First-principles data

potassium strontium hexanitrocuprate(II) [Fmmm], (100) facet, terminated by 2 O over SrCuN4O4, from the bulk band edges / DFT (r2SCAN) / conduction band minimum below the vacuum level: 4.59 eV